Calculated properties

We ran HSE06 (partly with r2SCAN force constants) + T-matrix and Boltzmann transport on a vacant Ga lattice site in indium gallium zinc oxide (ZnInGaO₄) (R3m, no. 160) (ordered model, charge -3, no free-carrier scattering, averaged over directions) (remark: the same calculation in r2SCAN missed its lab check on dopants that give free carriers; the defect's scattering is probably a little low; the real, disordered material conducts heat much less well; a lower structure may have been missed; this charge state may not be the stable one) and found that its n_defect for a 10% reduction in κ_L at 300 K is 2e+19 cm^-3 and its n_defect for a 50% reduction in κ_L at 300 K is 3.4e+20 cm^-3.
We ran r2SCAN+rVV10 on the reaction [C5H14NSi]* + AlEt3 → Et* + [C5H14NSi]AlEt2* (AlEt3 = triethylaluminium) at a full inhibitor layer of (dimethylamino)trimethylsilane (bound by SiMe3(NMe2) → SiC5H14N* + ½ H2; 2.0 per nm²) on bare tungsten(110) (1.48 nm² cell) (remark: not checked against measurements) and found that its TS energy relative to separated reactants is 1.34 eV, its activation barrier from the adsorbed state is 2.01 eV and its reaction energy before product desorption, relative to the separated reactants is 0.16 eV.
When the reaction [C5H7O2]* + TiCl4 → Cl* + [C5H7O2]TiCl3 at a full inhibitor layer of acetylacetone (enol) (bound by Hacac + NH2* → C5H7O2* + NH3; 3.4 per nm²) on amorphous Si₃N₄ surface with 4.3 NH₂ nm⁻² and 4.3 NH nm⁻² (1.16 nm² cell, gas at 10 Pa) is calculated with transition-state theory on HSE06-D3(BJ)//r2SCAN+rVV10 (remark: not checked against measurements; a higher saddle may lie on the way; its edge-sharing tetrahedra may be unusually reactive; one patch of a glass that a learned potential made; the slab has a lower form; with estimated vibrations), the log₁₀ of the net reaction rate per surface site (s⁻¹) at 150 °C, side reactions ignored is -29.9, the log₁₀ of the net reaction rate per surface site (s⁻¹) at 250 °C, side reactions ignored is -24.2 and the log₁₀ of the net reaction rate per surface site (s⁻¹) at 350 °C, side reactions ignored is -20.3.
We ran r2SCAN on Hf on Sc's site in cubic Sc2O3 (Ia-3) (on the 24d site with 6 O neighbours at a mean 2.12 Å) (remark: this charge state isn't settled) and found that its Bader charge of the Hf atom in charge state +1 is 2.68 e and its Bader charge of the Hf atom in charge state -1 is 2.06 e.
We ran PBEsol ΔSCF on r2SCAN geometries on a P_C-Nᵢ pair in 4H-silicon carbide (P6₃mc, no. 186) (4H polytype, charge 0, on the C site with 4 Si at 1.88 to 1.90 Å, atom: P with 4 Si at 2.13 to 2.16 Å, part of the defect) (remark: such values missed their lab check, which had only other elements) and found that its P 2p core-level binding energy shift relative to substitutional P on the Si site in charge state +1 is -3.33 eV.
When isolated Re atom on substrate-free 1H-WSe₂ single layer with a through-thickness Se divacancy, one Se atom missing from each face at the same lateral site is calculated with HSE06+rVV10 on r2SCAN+rVV10 geometries (remark: the same calculation in r2SCAN+rVV10 missed its lab check; a second code binds it more weakly), the adsorption energy at the most stable site, relative to the isolated atom (positive = bound) is 4.38 eV and the transition-state energy for penetration relative to the free atom is -3.08 eV.
We ran ωB97X-D3(BJ) on gaseous V(O)Me (name: methyloxovanadium) and found that its q_Hirshfeld(V) is 0.61 e, its q_Hirshfeld(O) is -0.39 e, its Hirshfeld charge of the methyl ligand is -0.23 e, its Hirshfeld spin density on V is 2.11, its Hirshfeld spin density on O is -0.12 and its Hirshfeld spin population ρ_s(CH₃) is 0.01.
When Si–C bond cleavage in the SiC or SiCO cluster model Si(OH)₃-CH₂CH₂SiH₃ by OH⁻ in aqueous solution (3 further explicit waters, etchant at 1 mol/L, associative path) is calculated with ωB97M-V/SMD//B3LYP-D4 (remark: this method missed its lab check), the ΔG(separated reactants → reactant complex) at 25 °C is -13.6 kJ/mol, the Gibbs free energy change at 25 °C from the separated reactants to transition state 1 (Si-O bond-forming step) is 53.1 kJ/mol, the ΔG(INT) vs. separated reactants (adduct, 25 °C) is 28.4 kJ/mol, the Gibbs free energy of TS2 (Si–C bond cleavage with H transfer) relative to the separated reactants at 25 °C is 130.7 kJ/mol and the Gibbs free energy of the product complex relative to the separated reactants at 25 °C is -105.3 kJ/mol.